Computed values

1L SnO contacted by Bi(0001) | r²SCAN+rVV10 | unrelaxed work of separation: 0.319 J/m² | spacing: 2.96 Å | work function of the contact: 4.13 eV | change of vacuum level on adding the sheet: -0.161 eV
SrWO4(001) on a RuS2(100) substrate | r²SCAN+rVV10 with HSE06 band edges | valence offset (film less substrate): -2.90 eV | conduction offset (film less substrate): 1.30 eV
AsCuGeTi (P4/nmm, #129) | r²SCAN | bulk modulus: 123 GPa
Bi(0001)/LaOF(101) | r²SCAN+rVV10 | shortest distance across: 2.61 Å | interface dipole: 0.786 eV
HfS2(0001)/InS(101) | r²SCAN+rVV10 | work of separation: 0.369 J/m² | shortest distance across: 3.10 Å | interface dipole: -0.0395 eV
CaGa/a-HfO2 gate stack | r²SCAN (remark: a learned potential made the glass) | work function of the parted electrode: 2.82 eV | unrelaxed work of separation: 2.60 J/m²
hexagonal ZnS(10-10) [4H polytype] on a TlBiS2(01-12) substrate | r²SCAN+rVV10 with HSE06 band edges | valence offset (film less substrate): -1.03 eV | conduction offset (film less substrate): 2.02 eV
bilayer with CaFI on top of PtSSe | r²SCAN+rVV10 | binding energy: 11.3 meV/Å² | spacing: 3.73 Å | interface dipole: -0.108 eV
OsP2(001)/CuGaS2(101) | r²SCAN+rVV10 | work of separation: 1.61 J/m² | shortest distance across: 2.25 Å | interface dipole: 0.291 eV
Nb3Ge(110)/Ba3MgNb2O9(11-20) | r²SCAN+rVV10 (remark: this method failed a lab check: work of separation) | work of separation: 1.95 J/m²
NaHoS2(10-14) on a Si(110) substrate, fit 3 | r²SCAN+rVV10 with HSE06 band edges (remark: 4f levels left out) | valence offset (film less substrate): -2.15 eV | conduction offset (film less substrate): -0.156 eV
1L SnS2 contacted by ZrSiSe | r²SCAN+rVV10 with HSE06 band edges (remark: this method failed a lab check: a barrier's change between two contacts, against spectra) | electron barrier: 0.296 eV | hole barrier: 2.17 eV